Calculated properties

Ba2SrAl3Si3H3 (R3); PET-OMAD-S (machine-learned potential); K$_{0}$ 50 GPa
ZnSiN$_{2}$ (R$\bar{3}$m), biaxially strained by +1.6% in the (0001) plane; DFT-PBEsol; K$_{0}$ 226 GPa
bromellite (BeO), under an applied pressure of 12 GPa; DFT-PBEsol; K$_{0}$ 261 GPa; vs measured: BeO (hexagonal, P63mc) at ambient pressure: bulk modulus = 224.4 GPa (from single-crystal elastic constants)
ordered AlAs$_{0.5}$P$_{0.5}$ (R$\bar{3}$m); DFT-PBE; K$_{0}$ 91 GPa